compound, case, theory, remark, nuclear quadrupole coupling constant C_Q of ¹⁷O [MHz]
low-density non-crystalline InGaZnO4 (mass density 4.75 g/cm³), "O atom (bonded to 1 In, 1 Ga and 1 Zn; 3.20 Å from the defect) at interstitial H (charge +1; as a hydroxyl; nearest metals Ga at 2.5 Å, Ga at 2.5 Å, Zn at 2.6 Å, In at 2.9 Å and In at 3.2 Å)", LAK on r2SCAN geometries, such values missed their lab check; a learned potential made the glass; the structure isn't a minimum in HSE06, 4.19